Calculated properties

With HSE06 (on a learned potential's structures, which DFT didn't relax again where its forces were small, with any size correction from that potential's own relaxations, and in HSE06's lattice), we obtain for NdNbO4 (C2/c) an energy barrier for interstitial hydrogen migration in three dimensions with the HSE06 hybrid functional of 0.762 eV.
With a search for hops corrected in HSE06 (with a learned potential, which alone relaxed some or all structures), we obtain for Mg3V2O8 (Cmce) an energy barrier for interstitial hydrogen migration in three dimensions with the HSE06 hybrid functional of 1.051 eV.
With a search for hops corrected in HSE06 (with a learned potential, which alone relaxed some or all structures), we obtain for Ba3SiO5 (I4/mcm) (ion: H, by: interstitial, directions: 3) an energy barrier for interstitial hydrogen migration in three dimensions with the HSE06 hybrid functional of 1.081 eV.
Calculations on Sc3GaO6 (Ia-3) (ion: H, by: interstitial, directions: 3) with HSE06 (on a learned potential's structures, which DFT didn't relax again where its forces were small, with any size correction from that potential's own relaxations, and in HSE06's lattice) yield an energy barrier for interstitial hydrogen migration in three dimensions with the HSE06 hybrid functional of 0.804 eV.
Calculations on Ba2HfTiO6 (Fm-3m) (ion: H, by: interstitial, directions: 3) with HSE06 (on a learned potential's structures, which DFT didn't relax again where its forces were small, with any size correction from that potential's own relaxations, and in HSE06's lattice) yield an energy barrier for interstitial hydrogen migration in three dimensions with the HSE06 hybrid functional of 0.63 eV.
Calculations on LuPO4 (I41/a) with HSE06 (on a learned potential's structures, which DFT didn't relax again where its forces were small, with any size correction from that potential's own relaxations, and in HSE06's lattice) yield an energy barrier for interstitial hydrogen migration in three dimensions with the HSE06 hybrid functional of 0.519 eV.
With HSE06 (on a learned potential's structures, which DFT didn't relax again where its forces were small, with any size correction from that potential's own relaxations, and in HSE06's lattice), we obtain for tetragonal BaWO4 an energy barrier for interstitial hydrogen migration in three dimensions with the HSE06 hybrid functional of 0.42 eV.
Calculations on wolframite-type MnMoO4 with a search for hops corrected in HSE06 (with a learned potential, which alone relaxed some or all structures) (remark: here with no correction for the supercell's size) yield an energy barrier for interstitial hydrogen migration in three dimensions with the HSE06 hybrid functional of 0.933 eV.